TaNb2CN2 (Immm), Hf substituting for Nb, 25% Hf by LDA (VWN) -> density of states within about 0.4 eV of the Fermi level 0.378 states/eV per atom
L10 PtZn by revPBE -> density of states within about 0.2 eV of the Fermi level 0.224 states/eV per atom, mean Fermi velocity 11.36 10⁵ m/s